Calculated properties

Formula & Symmetry & Case & Method & Remark & Result \\
\hline
the reaction HCOOH* → HCO* + OH* on Mo(321) precovered with 1.2 PhEt per nm² & - & 1.67 nm² cell, PhEt: ethylbenzene & harmonic transition-state theory on optB88-vdW//rev-vdW-DF2 & the same calculation in rev-vdW-DF2 missed its lab check on clean surfaces' barriers & log10 k_fwd (s⁻¹) at 200 °C 11.2; log10 k_fwd (s⁻¹) at 300 °C 11.5; log10 k_fwd (s⁻¹) at 400 °C 11.7; log10(k_rev/s⁻¹) at 300 °C, per site at unit coverages -4.6 \\
BAs (boron arsenide) & F4̄3m & sheared along [110] on (001), cell otherwise free to relax & r2SCAN meta-GGA & - & elastic strain energy per atom at a shear strain of 1.4% 1.3 meV per atom; elastic strain energy per atom at a shear strain of 3.5% 8.2 meV per atom; elastic strain energy per atom at a shear strain of 7% 32.5 meV per atom; elastic strain energy per atom at a shear strain of 10.5% 72.4 meV per atom; elastic strain energy per atom at a shear strain of 14% 126.7 meV per atom; elastic strain energy per atom at a shear strain of 17.5% 193.6 meV per atom \\
bare GaN(101̄0) surface & - & B atom (in B2H6; bonded to 3 H, and to N of the surface) of reacted B2H6 (rearranged), surface coverage 1.01 nm⁻² & r²SCAN ΔSCF on r²SCAN+rVV10 geometries & not checked against measurements; other products may be lower & chemical shift ΔE_b of the boron 1s binding energy relative to boron bonded to 4 hydrogen atoms and to boron in B₂H₆ vapour -2.24 eV; initial-state B 1s binding energy shift with respect to B bound to 4 H and another B in gaseous B₂H₆ -0.13 eV; B 1s final-state shift vs. B with 4 H and one B as nearest neighbors in B₂H₆ vapor -2.11 eV \\
amorphous In-Ga oxide (In:Ga = 2:1) & - & O atom (bonded to 2 In and 2 Ga; 2.58 Å from the defect) at an O vacancy holding one H (charge -1; as H on metal; the missing O was bonded to 4 In; nearest metals In at 2.1 Å, In at 2.2 Å, In at 2.3 Å, In at 2.4 Å and Ga at 2.7 Å) & r2SCAN meta-GGA & not checked against measurements; a learned potential made the glass; it may ionize in a larger cell; metals trap two of the electrons, and in HSE06 such forms are almost never as stable as charge +1; without the cell's charged background, about 0.2 eV higher per unit of positive charge; with the core hole its sign may differ & O 1s binding energy shift without final-state effects, relative to the O average in the defect-free film 0.40 eV; ΔE_B(O 1s, initial state) with respect to the same site in the defect-free cell 0.00 eV \\
amorphous In-Zn mixed oxide with a molar In-to-Zn ratio of 1:5 & - & Zn atom (bonded to 4 O; 3.88 Å from the defect) at an O vacancy holding two H (charge 0; as two H on metals; the missing O was bonded to 4 Zn; nearest metals Zn at 1.9 Å, Zn at 1.9 Å, Zn at 2.3 Å, Zn at 2.4 Å and Zn at 3.1 Å) & r2SCAN meta-GGA & not checked against measurements; a learned potential made the glass; with the core hole its sign may differ & Zn 1s binding energy shift without final-state effects, relative to the Zn average in the defect-free film -0.21 eV; ΔE_B(Zn 1s, initial state) with respect to the same site in the defect-free cell -0.20 eV \\
Rh(100) with P at the transition state for inward diffusion & - & 1.7 P atoms/nm², between the most stable surface site and the most stable site 2.15–4.3 Å below the surface & rev-vdW-DF2 & the saddle leads to a state with a displaced host atom & P z-coordinate relative to the top atoms of the clean slab (positive towards vacuum) -0.18 Å; minimum P–Rh interatomic distance 2.13 Å; AIM atomic charge q_P 0.34 e \\
monoclinic zirconium dioxide & P2₁/c & Sr dopant on a Zr site (SrZr), spin magnetic moments of 0 and 1 μB in charge states 0 and -1, respectively, metastable in charge state 0 & r²SCAN + one-dimensional multiphonon theory with HSE06 coupling & one charge is never the lowest (negative U); the host also self-traps holes; other routes probably dominate; such values missed their lab check badly, and real capture can be far faster & direct MPE hole capture cross section at 300 K (initial charge -1) 2.5e-21 cm² \\
scission of surface-bound Zn(C₂H₅)₂ into surface-bound Zn(C₂H₅) and C₂H₅ on Ni(111) & - & - & harmonic transition-state theory on r²SCAN+rVV10//rev-vdW-DF2 & the same calculation in rev-vdW-DF2 missed its lab check on barriers; it probably has a faster way to split; no saddle, as the path falls straight to the products & log10 k_fwd (s⁻¹) at 200 °C 11.3; log10 k_fwd (s⁻¹) at 300 °C 11.4; log10 k_fwd (s⁻¹) at 400 °C 11.5; log10(k_rev/s⁻¹) at 300 °C, per site at unit coverages 4.4; log10 of the probability of reaction per surface impingement from the gas at 300 °C 0.0 \\